Relaxed structures from a DFT study of these cases:
- the reaction Al(Me2amd)2* + F* + H(Me2amd)(g) → Al(Me2amd)3* + HF(g) (Me2amd = N,N'-dimethylacetamidinate) at a top Al atom (originally bonded to 3 F and 3 O) on fluorinated α-Al2O3(0001), with 10.2 F per nm²
- the reaction Al(Me2amd)3* → Al vacancy + Al(Me2amd)3(g) (Me2amd = N,N'-dimethylacetamidinate) at a top Al atom (originally bonded to 3 F and 3 O) on fluorinated α-Al2O3(0001), with 10.2 F per nm²
- the reaction Al* + 3 F* → Al vacancy + AlF3(g) at a top Al atom (originally bonded to 3 F and 3 O) on fluorinated α-Al2O3(0001), with 10.2 F per nm²
- the reaction Al* + 3 F* + 3 H(Me2amd)(g) → Al vacancy + Al(Me2amd)3(g) + 3 HF(g) (Me2amd = N,N'-dimethylacetamidinate) at a top Al atom (originally bonded to 3 F and 3 O) on fluorinated α-Al2O3(0001), with 10.2 F per nm²
- a top Al atom (originally bonded to 3 F and 3 O) carrying 2 Me2amd (the surface has 2 F fewer; Me2amd = N,N'-dimethylacetamidinate) on fluorinated α-Al2O3(0001), with 10.2 F per nm²
- a top Al atom (originally bonded to 3 F and 3 O) carrying 3 Me2amd (the surface has 3 F fewer; Me2amd = N,N'-dimethylacetamidinate) on fluorinated α-Al2O3(0001), with 10.2 F per nm²

They can include metastable forms and reference structures, such as a clean host or a free molecule. Learned potentials proposed many of the starting structures, and made any amorphous part.

A slab (Al56C12F25H27N6O70), relaxed in r2SCAN+rVV10 with the first 42 atoms held:
196
Lattice="12.5758 0 0 -6.2879 10.891 0 0 0 30" pbc="T T F"
F 8.126 1.446 6.001
F 3.639 3.002 6.001
F -0.848 4.56 6
F 7.23 6.113 6.001
F 2.74 7.672 6
F -1.755 9.225 6
F 6.331 10.783 6
Al 0.031 0.167 7.603
Al 8.114 1.724 7.604
Al 3.624 3.28 7.603
Al -0.867 4.836 7.604
Al 7.217 6.391 7.604
Al 2.726 7.947 7.604
Al -1.766 9.503 7.603
F 8.436 0.029 8.319
F 3.944 1.584 8.319
F -0.547 3.14 8.318
F 7.538 4.697 8.318
F 3.046 6.253 8.318
F -1.445 7.808 8.318
F 6.639 9.364 8.318
O 11.106 0.622 8.385
O 1.325 1.072 8.357
O 6.614 2.178 8.385
O 9.409 2.628 8.357
O 2.123 3.734 8.385
O 4.918 4.184 8.357
O -2.368 5.29 8.385
O 0.427 5.74 8.357
O 5.716 6.846 8.385
O -4.065 7.295 8.357
O 1.225 8.402 8.385
O 4.02 8.852 8.357
O -3.267 9.957 8.384
O -0.472 10.407 8.357
Al 5.508 1.033 9.221
Al 1.017 2.589 9.221
Al 9.102 4.145 9.221
Al 4.61 5.701 9.221
Al 0.118 7.257 9.221
Al -4.372 8.813 9.221
Al 3.712 10.369 9.221
Al 2.666 0.476 9.544
Al 10.754 2.031 9.538
Al 6.251 3.585 9.544
Al 1.765 5.132 9.549
Al -2.728 6.691 9.539
Al 5.357 8.249 9.543
Al 0.872 9.807 9.533
O 7.87 3.236 10.446
O 4.297 0.106 10.465
O 6.811 0.526 10.481
O 9.625 0.905 10.469
O -0.196 1.664 10.472
O 2.323 2.077 10.5
O 5.124 2.455 10.476
O 10.411 3.642 10.476
O 0.628 4.008 10.48
O 3.389 4.775 10.469
O 5.914 5.202 10.487
O 8.707 5.577 10.475
O -1.104 6.332 10.461
O 1.425 6.744 10.477
O 4.224 7.122 10.466
O 6.981 7.898 10.469
O -3.066 8.306 10.479
O -0.266 8.68 10.462
O 2.5 9.44 10.454
O 5.021 9.871 10.503
O -4.757 10.247 10.487
Al 0.021 0.025 11.321
Al 8.091 1.581 11.268
Al 3.611 3.125 11.323
Al -0.895 4.673 11.309
Al 7.184 6.239 11.312
Al 2.713 7.777 11.278
Al -1.776 9.34 11.262
Al 5.396 1.044 11.836
Al 0.889 2.606 11.844
Al 8.94 4.188 11.813
Al 4.48 5.689 11.833
Al -0.014 7.222 11.803
Al -4.502 8.805 11.812
Al 3.603 10.362 11.811
O 8.357 0.133 12.574
O 3.884 1.666 12.647
O 9.138 2.534 12.565
O 4.708 4.054 12.646
O -2.302 5.155 12.641
O 0.208 5.59 12.627
O 5.769 6.743 12.647
O 8.294 7.17 12.637
O -1.515 7.893 12.648
O 1.279 8.265 12.592
O 3.807 8.697 12.627
O -3.194 9.846 12.611
O 11.21 0.534 12.661
O 1.072 0.974 12.727
O 6.686 2.05 12.666
O -0.637 3.197 12.672
O 2.202 3.591 12.663
O 7.442 4.802 12.673
O 2.968 6.343 12.668
O 6.578 9.486 12.668
O -0.676 10.26 12.667
Al 2.716 0.548 13.502
Al 10.644 2.118 13.463
Al 0.985 9.87 13.462
Al 1.814 5.182 13.643
Al -2.676 6.743 13.619
Al 5.427 8.354 13.579
Al 6.312 3.656 13.675
Al -1.863 9.3 13.83
Al 8.043 1.563 13.875
Al 3.56 3.104 13.937
Al -0.946 4.638 13.915
Al 7.12 6.238 13.908
Al 2.609 7.77 13.86
Al 6.18 10.856 13.971
F 6.954 0.358 14.64
O 9.615 1.092 14.64
F 5.112 2.729 14.75
O 10.553 3.457 14.727
F 0.601 4.261 14.729
F 8.681 5.777 14.731
O 1.51 6.673 14.75
O -2.966 8.227 14.732
O 2.266 9.295 14.686
O 5 9.745 14.722
F -2.208 10.776 14.711
O 2.56 1.897 14.783
O 7.703 3.043 14.845
O 3.195 4.633 14.8
O 6.018 5.133 14.792
O -1.3 6.179 14.78
F 4.157 7.239 14.834
O 6.781 7.78 14.773
F -0.334 8.82 14.802
O -4.791 10.474 14.895
Al -0.008 7.126 15.432
Al -4.487 8.75 15.414
Al 3.45 10.401 15.427
O -0.26 1.369 15.473
Al 4.487 5.553 15.488
Al 9.122 3.538 15.712
Al 1.453 1.153 15.829
H 3.87 0.868 16.841
H 0.17 9.976 16.849
Al 11.32 1.834 16.911
F 9.567 2.195 16.907
H 7.429 5.436 17.025
N 2.134 10.632 17.03
H 6.648 0.809 17.133
H 1.007 3.613 17.087
F 4.49 5.798 17.13
F -0.002 7.439 17.067
F -4.358 8.834 17.087
H 6.286 9.975 17.115
N 9.364 4.672 17.171
N 4.33 10.715 17.239
N -1.059 3.785 17.413
H 5.093 8.733 17.439
C 0.743 10.712 17.407
H 0.505 5.229 17.502
N 1.936 1.091 17.604
C 8.32 5.581 17.635
H 8.614 6.629 17.556
C 0.322 4.177 17.72
C -2.005 4.687 17.734
C 5.373 9.768 17.659
C 3.359 0.776 17.799
C 3.094 10.543 17.874
H -2.794 10.641 18.151
H -1.847 6.739 18.347
N -0.14 1.517 18.502
H 3.834 1.474 18.491
H 0.581 10.546 18.474
C 1.134 1.216 18.664
H 8.041 5.379 18.674
H 5.615 9.847 18.722
H 0.605 3.993 18.763
C -1.752 5.741 18.775
H -0.77 5.659 19.228
C 2.938 10.28 19.34
H 10.608 2.038 19.369
H 2.231 9.465 19.5
H -2.513 5.645 19.553
C -0.955 1.778 19.683
H 8.826 0.275 19.839
H 3.882 10.017 19.806
H 2.368 0.142 20.031
C 1.733 1.027 20.026
H 11.543 0.91 20.342
H 2.37 1.88 20.272
H -0.577 2.626 20.263
H 0.984 0.927 20.804

A slab (Al56C12F25H27N6O70), relaxed in r2SCAN+rVV10 with the first 42 atoms held:
196
Lattice="12.5758 0 0 -6.2879 10.891 0 0 0 30" pbc="T T F"
F 8.126 1.446 6.001
F 3.639 3.002 6.001
F -0.848 4.56 6
F 7.23 6.113 6.001
F 2.74 7.672 6
F -1.755 9.225 6
F 6.331 10.783 6
Al 0.031 0.167 7.603
Al 8.114 1.724 7.604
Al 3.624 3.28 7.603
Al -0.867 4.836 7.604
Al 7.217 6.391 7.604
Al 2.726 7.947 7.604
Al -1.766 9.503 7.603
F 8.436 0.029 8.319
F 3.944 1.584 8.319
F -0.547 3.14 8.318
F 7.538 4.697 8.318
F 3.046 6.253 8.318
F -1.445 7.808 8.318
F 6.639 9.364 8.318
O 11.106 0.622 8.385
O 1.325 1.072 8.357
O 6.614 2.178 8.385
O 9.409 2.628 8.357
O 2.123 3.734 8.385
O 4.918 4.184 8.357
O -2.368 5.29 8.385
O 0.427 5.74 8.357
O 5.716 6.846 8.385
O -4.065 7.295 8.357
O 1.225 8.402 8.385
O 4.02 8.852 8.357
O -3.267 9.957 8.384
O -0.472 10.407 8.357
Al 5.508 1.033 9.221
Al 1.017 2.589 9.221
Al 9.102 4.145 9.221
Al 4.61 5.701 9.221
Al 0.118 7.257 9.221
Al -4.372 8.813 9.221
Al 3.712 10.369 9.221
Al 2.668 0.477 9.543
Al 10.754 2.032 9.537
Al 6.249 3.584 9.545
Al -2.727 6.691 9.539
Al 5.358 8.248 9.541
Al 0.871 9.807 9.536
Al 1.764 5.133 9.551
O 7.867 3.234 10.444
O 4.298 0.105 10.471
O 6.809 0.525 10.481
O 9.623 0.902 10.468
O -0.195 1.663 10.468
O 2.323 2.079 10.501
O 5.12 2.453 10.479
O 10.412 3.642 10.473
O 0.627 4.01 10.479
O 3.386 4.777 10.472
O 5.912 5.199 10.483
O 8.706 5.575 10.47
O -1.102 6.337 10.46
O 1.425 6.749 10.483
O 4.223 7.124 10.469
O 6.985 7.896 10.464
O -3.063 8.307 10.481
O -0.263 8.683 10.471
O 2.501 9.438 10.457
O 5.021 9.868 10.498
O -4.752 10.247 10.479
Al 0.025 0.022 11.304
Al 8.085 1.58 11.269
Al 3.609 3.124 11.333
Al -0.896 4.678 11.307
Al 7.184 6.235 11.306
Al 2.715 7.778 11.288
Al -1.774 9.341 11.273
Al 5.387 1.043 11.843
Al 0.891 2.609 11.843
Al 8.94 4.186 11.811
Al 4.474 5.684 11.832
Al -0.01 7.228 11.811
Al -4.487 8.802 11.805
Al 3.598 10.368 11.803
O 8.346 0.124 12.576
O 9.136 2.528 12.554
O 4.703 4.053 12.646
O -2.301 5.161 12.626
O 0.211 5.595 12.629
O 5.772 6.735 12.632
O 8.3 7.164 12.632
O 1.282 8.277 12.619
O 3.808 8.708 12.641
O 6.592 9.483 12.639
O -3.188 9.845 12.615
O 11.217 0.53 12.652
O 1.074 0.977 12.723
O 3.874 1.666 12.66
O 6.678 2.042 12.669
O -0.633 3.198 12.667
O 2.198 3.595 12.668
O 7.439 4.799 12.665
O 2.967 6.351 12.675
O -1.511 7.9 12.656
O -0.674 10.265 12.688
Al 2.713 0.545 13.528
Al 10.644 2.123 13.46
Al 5.458 8.335 13.538
Al 0.978 9.88 13.49
Al -2.676 6.744 13.617
Al 6.304 3.651 13.675
Al 1.81 5.188 13.652
Al -1.864 9.301 13.848
Al 8.037 1.568 13.877
Al -0.95 4.638 13.91
Al 7.126 6.221 13.902
Al 2.609 7.777 13.88
Al 6.217 10.86 13.933
Al 3.541 3.1 13.952
O 9.616 1.058 14.592
F 6.977 0.359 14.688
O 10.534 3.471 14.697
F 0.595 4.271 14.738
F 8.685 5.758 14.732
O 6.789 7.766 14.746
O -2.974 8.228 14.742
O 2.283 9.316 14.743
O 5.082 9.716 14.689
F -2.212 10.782 14.719
O 2.521 1.903 14.802
F 5.099 2.73 14.752
O 7.703 3.059 14.816
O 3.191 4.639 14.802
O 6.012 5.133 14.786
O -1.309 6.179 14.768
O 1.506 6.686 14.766
F 4.157 7.245 14.833
F -0.33 8.82 14.833
O -4.786 10.479 14.873
Al 3.582 10.371 15.287
Al -4.506 8.753 15.41
O -0.33 1.309 15.534
Al 4.485 5.555 15.49
Al -0.025 7.109 15.451
Al 9.114 3.579 15.697
Al 1.397 1.153 15.848
F 9.474 2.176 16.762
H 3.834 0.907 16.86
Al 11.19 1.69 17.021
H 7.464 5.524 17.022
F 4.474 5.831 17.125
F -0.063 7.338 17.095
F -4.478 8.835 17.083
H 5.914 9.723 17.102
N 4.008 10.665 17.148
H 0.925 3.443 17.161
N 9.349 4.65 17.204
H 1.059 9.698 17.311
H 2.424 8.599 17.354
H 4.599 8.586 17.364
N -1.137 3.631 17.502
N 1.881 0.958 17.604
H 0.445 5.049 17.634
H 8.696 6.634 17.624
C 4.956 9.594 17.595
C 8.342 5.602 17.663
C 3.307 0.641 17.776
C 0.251 3.993 17.819
C -2.049 4.57 17.821
C 1.948 9.422 17.884
H -2.826 10.466 17.958
C 2.857 10.612 18.029
H -1.728 6.583 18.504
H 3.746 1.223 18.588
N -0.204 1.289 18.568
C 1.067 0.934 18.664
H 8.017 5.386 18.685
H 5.112 9.668 18.673
N 9.001 0.677 18.845
H 1.61 9.046 18.849
H 0.542 3.762 18.851
C -1.773 5.571 18.908
H -0.846 5.368 19.432
H 7.354 1.718 19.53
H 10.785 2.131 19.635
H -2.596 5.539 19.625
H 0.82 10.854 19.584
C 7.849 0.759 19.709
C -0.89 1.559 19.838
H -3.915 10.612 19.832
C 1.649 0.518 19.985
H 11.364 0.644 20.344
H 2.172 1.354 20.46
H -0.257 2.138 20.515
H 0.881 0.168 20.667
H 8.181 0.766 20.751
